Calculated properties

When the (11-20) surface of HfMoN2 (P-6m2) (7.4 Å film) is calculated with PET-OMat-S (machine-learned potential), the γ_surf is 1.8 J/m2.